| Compound | System | Functional | Remark | Result |
|---|---|---|---|---|
| Bi-substituted polar orthorhombic HfO<sub>2</sub> with Bi on 12.5% of cation sites and 3.12% of the O sites vacant to compensate it | σ = 0, Hf<sub>28</sub>Bi<sub>4</sub>O<sub>62</sub> SQS (one configuration), homogeneous P reversal through P4_2/nmc | r2SCAN+rVV10 | not checked against measurements | ferroelectric switching barrier 70.6 meV per formula unit; relative energy of the reversed state (initial state = 0, dopants not redistributed) 35.5 meV per formula unit; spontaneous polarization P<sub>s</sub> (half the switched charge along c) 40.6 μC/cm2 |
| Be-substituted polar orthorhombic HfO<sub>2</sub> with Be on 3.12% of cation sites and 1.56% of the O sites vacant to compensate it | zero stress, single Hf<sub>31</sub>BeO<sub>63</sub> SQS, homogeneous polarization switching via Pbcm, O ions crossing the cation planes | DFT-LDA | not checked against measurements | ferroelectric switching barrier 159.8 meV per formula unit; relative energy of the reversed state (initial state = 0, dopants not redistributed) 11.7 meV per formula unit; spontaneous polarization P<sub>s</sub> (half the switched charge along c) 69.9 μC/cm2 |
| wz-Al<sub>0.83</sub>Sc<sub>0.17</sub>N with a cation-site Lu concentration of 2.08% | fully relaxed, one Al<sub>39</sub>Sc<sub>8</sub>LuN<sub>48</sub> SQS, lowest unconstrained polarization switching pathway found for 48 f.u. | r2SCAN meta-GGA | not checked against measurements | ferroelectric switching barrier 75.9 meV per formula unit |
| polar orthorhombic HfO<sub>2</sub> whose cation sites are 6.25% La and 6.25% Gd, with 3.12% of the O sites vacant to compensate | zero stress, single Hf<sub>28</sub>La<sub>2</sub>Gd<sub>2</sub>O<sub>62</sub> SQS, homogeneous polarization switching via Pbcm, O ions crossing the cation planes | DFT (PBEsol) | not checked against measurements | ferroelectric switching barrier 161.8 meV per formula unit; relative energy of the reversed state (initial state = 0, dopants not redistributed) -1.3 meV per formula unit; spontaneous polarization P<sub>s</sub> (half the switched charge along c) 71.4 μC/cm2 |
| polar orthorhombic (Pca21) Hf0.5Zr0.5O2 with In on 3.12% of the cation sites and Ta on 3.12% of the cation sites | stress-free, one quasi-random Hf15Zr15InTaO64 cell, uniform polarization reversal through the tetragonal structure | r2SCAN meta-GGA | not checked against measurements | ferroelectric switching barrier 59.8 meV per formula unit; relative energy of the reversed state (initial state = 0, dopants not redistributed) -0.2 meV per formula unit; spontaneous polarization P<sub>s</sub> (half the switched charge along c) 51.6 μC/cm2 |
| wurtzite-type Al<sub>0.67</sub>Sc<sub>0.33</sub>N doped with calcium on 4.17% of the cation sites and oxygen on 4.17% of the anion sites | fully relaxed, one Al<sub>30</sub>Sc<sub>16</sub>Ca<sub>2</sub>N<sub>46</sub>O<sub>2</sub> SQS, lowest unconstrained polarization switching pathway found for 48 f.u. | HSE06 on r2SCAN+rVV10 geometries | not checked against measurements | ferroelectric switching barrier 61.6 meV per formula unit |
| polar orthorhombic HfO<sub>2</sub> whose cation sites are 3.12% La and 3.12% Sc, with 1.56% of the O sites vacant to compensate | zero stress, single Hf<sub>30</sub>LaScO<sub>63</sub> SQS, homogeneous polarization switching via Pbcm, O ions crossing the cation planes | DFT (PBEsol) | not checked against measurements | ferroelectric switching barrier 157.6 meV per formula unit; relative energy of the reversed state (initial state = 0, dopants not redistributed) -2.2 meV per formula unit; spontaneous polarization P<sub>s</sub> (half the switched charge along c) 66.4 μC/cm2 |
| polar orthorhombic (Pca21) HfO2 with Co on 9.38% of the cation sites and compensating vacancies on 4.69% of the O sites | stress-free, one quasi-random Hf29Co3O61 cell, uniform polarization reversal through the tetragonal structure | r2SCAN+rVV10 | not checked against measurements | ferroelectric switching barrier 21.5 meV per formula unit; relative energy of the reversed state (initial state = 0, dopants not redistributed) 16.7 meV per formula unit; spontaneous polarization P<sub>s</sub> (half the switched charge along c) 42.3 μC/cm2 |
| polar orthorhombic (Pca21) HfO2 with Ca on 3.12% of the cation sites and compensating vacancies on 1.56% of the O sites | (001) film at +1% biaxial strain, one quasi-random Hf31CaO63 cell, uniform polarization reversal through the tetragonal structure | r2SCAN meta-GGA | not checked against measurements; the tetragonal structure is no minimum here, so the path may pass by others | ferroelectric switching barrier 67.5 meV per formula unit; relative energy of the reversed state (initial state = 0, dopants not redistributed) 14.1 meV per formula unit; spontaneous polarization P<sub>s</sub> (half the switched charge along c) 44.4 μC/cm2 |
| Ba-substituted polar orthorhombic ZrO<sub>2</sub> with Ba on 3.12% of cation sites and 1.56% of the O sites vacant to compensate it | uniform cation-plane-crossing switching path through Pbcm (oxygen crosses), (001) film, ε<sub>biax</sub> = 0%, one quasirandom Zr<sub>31</sub>BaO<sub>63</sub> cell | DFT (PBEsol) | not checked against measurements | ferroelectric switching barrier 131.7 meV per formula unit; relative energy of the reversed state (initial state = 0, dopants not redistributed) -0.1 meV per formula unit; spontaneous polarization P<sub>s</sub> (half the switched charge along c) 63.4 μC/cm2 |
| polar orthorhombic Pca21 phase of ZrO<sub>2</sub> in which lanthanum replaces 6.25% of the cations, filling consecutive cation planes normal to c one at a time, and 1.56% of the oxygen atoms are removed for charge balance | stress-free Zr<sub>30</sub>La<sub>2</sub>O<sub>63</sub> supercell, uniform ferroelectric switching through the tetragonal phase | HSE06 on r2SCAN+rVV10 geometries | not checked against measurements | ferroelectric switching barrier 38.6 meV per formula unit |
| HfO<sub>2</sub>:Zr in the polar orthorhombic phase at 25% cation substitution, the dopants filling adjacent (100) cation planes in turn | Hf<sub>24</sub>Zr<sub>8</sub>O<sub>64</sub> simulation cell under stress-free conditions, homogeneous 180° switching through the Pbcm structure with oxygen crossing the metal-atom planes | r2SCAN+rVV10 | not checked against measurements | ferroelectric switching barrier 157.7 meV per formula unit; relative energy of the reversed state (initial state = 0, dopants not redistributed) 0.0 meV per formula unit; spontaneous polarization P<sub>s</sub> (half the switched charge along c) 67.7 μC/cm2 |